Simulation summary

| Crystal | Space group | Method | Remark | Result |
|---|---|---|---|---|
| Ti₂NbCdB₄ | P6̄m2, #187 | DFT-r2SCAN | - | volume per atom 12 A^3/atom |
| HgZnSnS₄ | I4̄, #82 | r2SCAN+rVV10 | - | magnetization M 0.0 μB per atom |
| Tl₂In | I4/mmm, #139 | optB86b-vdW | - | mass per unit volume 9.98 g/cm³; E_hull (compound itself excluded from the hull) 15 meV per atom; electronic DOS g(EF) 0.48 per eV per atom |
| Ag3Ge15O26 | Pm | DFT-r2SCAN | - | mass per unit volume 6.41 g/cm³; E_hull (compound itself excluded from the hull) 51 meV per atom; cohesive energy per atom 4.76 eV per atom; electronic DOS g(EF) 0.07 per eV per atom |
| Ti2Zn3Al3 | Pmmm | DFT-r2SCAN | - | magnetization M 0.0 μB per atom |
| SrAu₄Zn | P6̄m2, #187 | DFT-r2SCAN | - | K0 95 GPa |
| CaNiBN | P4/nmm, #129 | DFT-r2SCAN | - | modulus of elasticity in shear 81 GPa; elastic modulus 204 GPa |
| DyCuO₃ | Pnma, #62 | r2SCAN+U+rVV10 with independent particles and r2SCAN+U+rVV10's gap, where absorption reaches 1 per μm | by direct transitions alone, 0.15 eV above the indirect gap | absorption onset (α = 1 μm⁻¹) 1.24 eV |
| LiBa₄Ir₃N₆ | Im3̄m, #229 | DFT-HSE06 | - | HSE06 maximum zone-center phonon frequency without the non-analytical term correction 1025 cm⁻¹; IR intensity of the strongest mode (HSE06) 4831 km/mol per formula unit; HSE06 total integrated infrared absorption intensity per unit volume 32.86 km/mol per Å³; HSE06-calculated ratio of the strongest infrared line's strength to the summed strength of all lines 52 %; ν (strongest IR line, HSE06) 855 cm⁻¹ |
| Cu3Au-type PdCu₃ | - | DFT-r2SCAN | - | modulus of elasticity in shear 52 GPa; elastic modulus 142 GPa |
| Zn₅Te₄Se | P3m1, #156 | r2SCAN+rVV10 | - | magnetization M 0.0 μB per atom |
| Tl₂LaAgTe₃ | Cmcm, #63 | DFT-HSE06 | - | computed bandgap energy 1.2 eV |